w-AlN, gallium substitutional on aluminum neighboring the nitrogen self-interstitial, charge +1, spin 1, about Cs symmetry, nucleus: N with 4 Al at 1.84 to 1.91 Å, 3.63 Å from the atom with the most spin, mean of 2 alike
functional: PBEsol on HSE06 geometries
¹⁴N isotropic hyperfine coupling constant: 3.02 MHz
¹⁴N dipolar HFCC A_dip (A∥ = A_iso + 2A_dip): 0.94 MHz
C_Q(¹⁴N): -0.44 MHz
integrated spin magnetization in the atom's Voronoi volume: 0.033 electrons